MoO3 (Pna21) was studied in r²SCAN, where its me* equals 0.49 m0.
An isolated sheet of ordered Cd0.75Zn0.25Br2 was studied in LDA, where its me* equals 0.32 m0.
Within GGA-PBEsol, InAl2As2Sb (P3m1) (remark: doubtful: the gap is so narrow that the bands may be inverted) is found to have a me* of 0.04 m0.
Within GGA-PBEsol, Sc2AlGaN4 (Cm) is found to have a me* of 0.39 m0.